We ran DFT (r2SCAN) on a Nb atom occupying a Si lattice site (NbSi) in C40 CrSi$_{2}$ (site fraction 1/18) and found that its substitution energy is 2.32 eV.